Simulation summary

N$_{2}$Sr$_{2}$Zn (space group I4/mmm)
functional: r2SCAN shifted to the HSE06 gap
calculated absorption onset energy minus bandgap: 0.57 eV
direct absorption edge (α = 10 μm⁻¹): 2.59 eV
589 nm absorption coefficient due to k-conserving transitions: 0.041 per μm
ideal PCE at 0.5 μm absorber thickness (direct transitions only): 12.8 %

CrPSeS3 (space group C2/m)
functional: r2SCAN+rVV10 shifted to the HSE06 gap
calculated absorption onset energy minus bandgap: 0.46 eV
direct absorption edge (α = 10 μm⁻¹): 2.68 eV
589 nm absorption coefficient due to k-conserving transitions: 0.00 per μm
ideal PCE at 0.5 μm absorber thickness (direct transitions only): 10.6 %

Bi3SeCl7 (space group P3m1)
functional: r2SCAN shifted to the HSE06 gap+SOC
calculated absorption onset energy minus bandgap: 0.30 eV
direct absorption edge (α = 10 μm⁻¹): 2.86 eV
589 nm absorption coefficient due to k-conserving transitions: 0.00 per μm
ideal PCE at 0.5 μm absorber thickness (direct transitions only): 6.9 %

Cu2Se3O6 (space group P-1)
functional: r2SCAN+rVV10 shifted to the HSE06 gap
calculated absorption onset energy minus bandgap: 0.00 eV
direct absorption edge (α = 10 μm⁻¹): 0.85 eV
589 nm absorption coefficient due to k-conserving transitions: 13 per μm
ideal PCE at 0.5 μm absorber thickness (direct transitions only): 23.9 %

C$_{9}$H$_{8}$N$_{4}$O$_{2}$S (space group P-1)
functional: r2SCAN+rVV10 shifted to the HSE06 gap
calculated absorption onset energy minus bandgap: 0.13 eV
direct absorption edge (α = 10 μm⁻¹): 4.01 eV
589 nm absorption coefficient due to k-conserving transitions: 0.00 per μm
ideal PCE at 0.5 μm absorber thickness (direct transitions only): 5.1 %

KW3Cl9 (space group P-31m)
functional: r2SCAN+U shifted to the HSE06 gap
calculated absorption onset energy minus bandgap: 0.21 eV
direct absorption edge (α = 10 μm⁻¹): 2.29 eV
589 nm absorption coefficient due to k-conserving transitions: 3.5 per μm
ideal PCE at 0.5 μm absorber thickness (direct transitions only): 25.9 %

Ca$_{5}$SrTe$_{6}$ (space group C2/m)
functional: r2SCAN shifted to the HSE06 gap+SOC
calculated absorption onset energy minus bandgap: 1.06 eV
direct absorption edge (α = 10 μm⁻¹): 3.35 eV
589 nm absorption coefficient due to k-conserving transitions: 0.00 per μm
ideal PCE at 0.5 μm absorber thickness (direct transitions only): 2.4 %

Na2PbVCl8 (space group P2/m)
functional: r2SCAN+U+rVV10 shifted to the HSE06 gap
calculated absorption onset energy minus bandgap: 0.01 eV
direct absorption edge (α = 10 μm⁻¹): 0.77 eV
589 nm absorption coefficient due to k-conserving transitions: 6.5 per μm
ideal PCE at 0.5 μm absorber thickness (direct transitions only): 24.2 %